DFT results

monolayer SnSe in the SnS structure, at +2% biaxial strain, relaxed from a polar start by r2SCAN (remark: not checked against measurements) → armchair lattice parameter aac 4.701 Å, zigzag lattice constant 4.241 Å, distance between the top and bottom atomic planes 2.89 Å, cation off-centering along the armchair direction 0.514 Å, 2D in-plane polarisation 357 pC/m, effective charge per metal atom averaged over the polar displacement 4.3 e